Simulation summary

crystal, theory, remark, result
the gas-phase dissociative ionization e⁻ + Sb(tBu)Cl2 → SbCl2 + tBu⁺ + 2 e⁻, PBE0-D3(BJ)//ωB97X-D3(BJ), not checked against measurements, thermochemical onset at 0 K 8.88 eV
CHCCCHCHO* dissociation to CHCCCHCO* + H* at the (100) surface of rhodium, RPBE//rev-vdW-DF2, -, Ea from the adsorbed reactant 0.49 eV